Computed values

trigonal TaW4Mo in P-3m1; r2SCAN+D3(BJ)-ATM+SOC; volume: 16.0 Å³ per atom
orthorhombic La6Ru6ZnCd2 in Immm; DFT-PBEsol; volume: 21.7 Å³ per atom